Simulation summary

Q: What does r2SCAN+U give for VSnCaO5 [C2/c, No. 15] (remark: has imaginary modes; without LO-TO splitting)?
A: The top optical phonon is 826 cm-1.

Q: What does r2SCAN+U give for Zn2CrF6 [P21/c] (remark: without LO-TO splitting)?
A: The top optical phonon is 513 cm-1.

Q: What does r2SCAN give for Mo2BaTeO9 [P2_1, No. 4] (remark: without LO-TO splitting)?
A: The top optical phonon is 942 cm-1.

Q: What does r2SCAN give for NdGeBO5 [P2_1/c, No. 14] (remark: without LO-TO splitting)?
A: The top optical phonon is 1112 cm-1.